First-principles data

DD-PBE0 on HSE06 geometries run on wurtzite AlN [No. 186], complex of Ge substituting for Al and Ti substituting for Al, charge -1, spin 1/2, about Cs symmetry, nucleus: Al with 4 N at 1.83 to 1.91 Å, 3.29 Å from the atom with the most spin, mean of 2 alike (remark: the isotropic part lacks core polarization) finished: a_iso(²⁷Al) = 8.34 MHz, axial part b of the aluminum-27 hyperfine interaction (A∥ = A_iso + 2b) = 0.76 MHz